Calculated properties

crystal & functional & remark & standard deviation over sites of the lowest single-hop barrier (charge 0, H moves among the metals) [eV] & standard deviation over sites of the lowest single-hop barrier (charge 0, from two H on metals to one H on metal and a hydroxyl) [eV] \\
\hline
O vacancy occupied by two H atoms in amorphous InGaZnO$_{4}$ with a cooling rate of 270 K ps⁻¹ & HSE & a learned potential made the glass; not checked against measurements & 0.66 & 0.36 \\